DFT results

GaN(10-10) slab whose top Ga atoms each carry one F and whose top N atoms each carry one H, recoil ejection of F from the surface, kick along the outward normal to the F atom, which has 1 F-Ga bond to the surface and is outermost, 0.99 nm² cell at 0 K, one trajectory after a recoil of 6.153 eV
functional: r2SCAN molecular dynamics
force pulling the F back (at 7.09 fs): 3.44 eV/Å
force pulling the F back (at 15.47 fs): 2.86 eV/Å
force pulling the F back (at 24.47 fs): 2.10 eV/Å
force pulling the F back (at 37.97 fs): 0.97 eV/Å
force pulling the F back (at 52.97 fs): 0.52 eV/Å
force pulling the F back (at 69.47 fs): 0.27 eV/Å

perovskite BaTiO3 with 4 Pb for Ba in 8 formula units, one quasi-random cell, stress-free, space group P42mc, pseudocubic axes a ≤ b ≤ c
functional: LDA
remark: not checked against measurements; includes local shifts around the defects
mean polar displacement of Ti along a: 0.000 Å
mean polar displacement of Ti along b: 0.000 Å
mean polar displacement of Ti along c: 0.193 Å

a-La2O3, reaction La-O + H2O → La-OH + H-O of one molecule with one La-O bond, at one 2.34 Å bond picked as typical, with the attacked La bonded to 7 O, and the leaving O to 4 La at angles of 96°, 102° and 102° to the bond
functional: r2SCAN on r2SCAN+rVV10 geometries
remark: not checked against measurements; a learned potential made the glass; other bonds change too; the search is unsure in glasses with a metal
energy of the molecule beside the bond before it reacts (relative to the free gas and the empty glass): 0.43 eV

gas-phase dissociative ionization e⁻ + MnEt(CO)5 → Mn(CO)5 + C2H5⁺ + 2 e⁻
functional: B2GP-PLYP-D3(BJ)//ωB97X-D3(BJ)
remark: not checked against measurements
thermochemical threshold energy at 0 K: 9.62 eV